Calculated properties

compound; system; functional; remark; log10 of the reactive sticking coefficient at 300 °C, neglecting site blocking by the layer
the reaction chd* → cyclo[CH2CHCHCHCHCH]* + H* on Ir(111) precovered with 1.9 hfac per nm²; 1.61 nm² cell, chd: 1,3-cyclohexadiene, hfac: hexafluoroacetylacetonate; harmonic transition-state theory on rev-vdW-DF2; "this method missed its lab check on clean surfaces' barriers; any barrier to entering the layer is left out; may be too fast, as any rise to the separated fragments isn't counted"; 0.0